Simulation summary

Task: estimate the DD-r2SCANH result for CdSrICl₃ in #160.
Answer: calculated minimum direct band gap 4.232 eV

Q: What does rev-vdW-DF2 give for hexagonal close-packed Ru (+3% uniaxial strain along [11-20])?
A: The lowest zone-center optical phonon frequency (negative if imaginary) is 191.4 1/cm.

Q: What does hybrid DFT (HSE06) give for InAl3P4 in Amm2 (at 3 GPa)?
A: The volume per atom is 21.0 Å³ per atom.

Q: What does revTPSS give for ZrTaMo2 in Fm-3m?
A: The DOS within ~0.2 eV of E_F is 1.157 states/eV per atom and the average Fermi velocity is 5.271 10⁵ m/s.